Simulation summary

With DFT-r2SCAN, we obtain for a neutral H interstitial in Ba2Bi2S5 (C2/m) (36-atom cell, from the pure elements) a ΔEf of 1.25 eV.
Calculations on a neutral Zn vacancy (site 1 of 4) in CdZn4S2Te3 (Cm) (30-atom cell, from the pure elements) with DFT-PBEsol yield a ΔEf of 2.30 eV.
With DFT-PBEsol, we obtain for a neutral Se vacancy in RbFeSe2 (C2/c) (32-atom cell, from the pure elements) a ΔEf of 2.10 eV.
Calculations on a neutral vacant Pt site (Va(Pt)) (8-fold site) in Ca₂Pt₃AlGe₄ (P-4m2, tetragonal) (30-atom cell, μi = μi(pure element)) with MACE-MPA-0 (machine-learned potential) yield a ΔEf of 1.93 eV.